DFT results

crystal & symmetry & case & method & result \\
\hline
In₁.₈Lu₀.₂Si₂O₇ & #12 & random substitutional alloy & r2SCAN & mean nearest neighbour distances (Lu–O) 2.22 Å; mean nearest neighbour distances (In–O) 2.18 Å \\
WS0.75Se1.25 & P63/mmc & random alloy & r2SCAN+rVV10 & mean nearest neighbour distances (W–S) 2.41 Å; mean nearest neighbour distances (W–Se) 2.53 Å \\
Ru₀.₀₆₇Ga₀.₉₃₃As & #216 & random substitutional alloy & r2SCAN & mean nearest neighbour distances (Ga–As) 2.46 Å; mean nearest neighbour distances (Ru–As) 2.36 Å \\
WSe₀.₅Te₁.₅ & #194 & random substitutional alloy & r2SCAN+rVV10 & mean nearest neighbour distances (W–Te) 2.72 Å; mean nearest neighbour distances (W–Se) 2.54 Å \\